{"formula": "Si2H6 adsorbed on α-quartz SiO2(0001) with 9.7 geminal silanols per nm²", "case": "coverage 0.70 per nm², intact", "xc": "RPBE-D3//r²SCAN+rVV10", "remark": "the same calculation in r2SCAN+rVV10 missed its lab check", "adsorption energy (negative if bound) [eV]": -0.27}
{"formula": "SiF4 adsorbed on Si(100)-(2×1), with one H on each dimer atom", "case": "coverage 0.85 per nm², intact", "xc": "r²SCAN+rVV10", "remark": "not checked against measurements", "adsorption energy (negative if bound) [eV]": -0.25}